DFT results

PBEsol gives Ga4AlAsSb4 in R3m a formation energy per atom of -0.1 eV/atom.
LDA gives LiGeF3 in R3m a mean atomic volume of 12 Å³ per atom.
PET-OMat-S (machine-learned potential) predicts that NbSi2C3 in P3m1 has a mean atomic volume of 12 Å³ per atom.
LDA predicts that Zr4Te4SSe3 in Cm (remark: doubtful: it includes the strain energy of another functional's geometry) has a formation energy per atom of -1.2 eV/atom.